## Ti3N4 in C2/m
LDA results
computed minimum direct energy gap: 0.337 eV

## rhombohedral In2Te in R-3m, #166, pressure: 8 GPa
HISS+SOC results
electronic density of states near the Fermi level (within about 0.2 eV): 0.299 states/eV per atom

## half-Heusler TiPtGe, pressure: 6 GPa
GGA-PBEsol results
remark: without LO-TO splitting
top zone-centre optical mode: 265 cm-1

## LaPdPb2Si in I4mm
r²SCAN results
remark: without LO-TO splitting
top zone-centre optical mode: 355 cm-1

## tetragonal TiIrRh2 in P4/mmm, #123
GGA-PBEsol results
mean atomic volume: 13.8 Å³/atom

## orthorhombic Mg3Ta2NbPt6 in Cmmm, #65
MS-PBEl results
electronic density of states near the Fermi level (within about 0.4 eV): 0.398 states/eV per atom
MgTaPt2–MgNbPt2 mixing energy (P4/mmm endmembers as reference): -1.867 meV per atom

## monoclinic Hg5ZnS5Te in Cm, #8
r²SCAN results
E_f: -0.26 eV atom⁻¹

## Mg2Zn3S4Te in R3m
mBEEF results
harmonic average of the effective mass of holes over crystal directions: 0.453 m_0